First-principles data

* X1-Ho$_2$SiO$_5$: r²SCAN avg. on-site spring constant k of Ho 242 N/m, avg. on-site spring constant k of Si 746 N/m, avg. on-site spring constant k of O 269 N/m